| formula | case | method | remark | intensity-weighted mean harmonic frequency [cm⁻¹] | Morse-corrected vibrational frequency [cm⁻¹] | harmonic wavenumber after deuteration (H → D) [cm⁻¹] |
|---|---|---|---|---|---|---|
| amorphous SiO<sub>2</sub> surface model (OH coverage = 4.1 nm⁻²) | band of the antisymmetric C-H stretch of CH3 bonded to O (6 modes per cell) at the reacting site after the step O-H* + Si(nPr)(OMe)3 → O-Si(OMe)3* + C3H8, 1.5 nm² supercell | r²SCAN+rVV10 | such values missed their lab check in r2SCAN+rVV10; one small patch, and a learned potential made the glass; the product may have lower forms | 3098 | 2969 | 2299 |